| Compound | Space group | Method | Result |
|---|---|---|---|
| Lu2NiO5 | Pbam, orthorhombic | r2SCAN+U | density 8.71 g/cm³; energy above competing phases 113 meV/atom |
| Fe3AlO6 | Ia-3, cubic | r2SCAN+U | net moment 0.00 μB per atom |